We ran r2SCAN on Zr$_8$Rh [I4/mmm] and found that its near-Fermi-level density of states (DOS, window half-width ≈ 0.4 eV) is 1.363 states/eV per atom.

When P substituting for C (next to 3 Ti and 3 Zr) in Zr2Ti2VC5 [R-3m] (1 in 20) is calculated with LDA, the near-Fermi-level density of states (DOS, window half-width ≈ 0.4 eV) is 0.284 states/eV per atom.